- step in which adsorbed MoI2 and adsorbed H react to give adsorbed MoI and adsorbed HI on Mo(110): RPBE//rev-vdW-DF2 (remark: a bond is so stretched that an adsorbate may be little more than its pieces; no saddle, and the path may rise further; the top lies below the separated reactants or products) ΔE_max of the proposed path vs. separately adsorbed reactants 1.75 eV
- reaction MoBr* + H* → Mo* + HBr* on Mo/N-terminated β-Mo2N(001): optB88-vdW//rev-vdW-DF2 (remark: the same calculation in rev-vdW-DF2 missed its lab check; the program warned about an electronic state; probably too high; no saddle, and the path may rise further) ΔE_max of the proposed path vs. separately adsorbed reactants 2.55 eV